DFT results

hydroxylated monoclinic HfO2(001), with 7.6 bridging OH per nm², intact adsorbed H2O, coverage 0.95 per nm²; r²SCAN on r²SCAN+rVV10 geometries; shift of the vacuum level by the adsorbate (relative to the adsorbate-free surface) -0.25 eV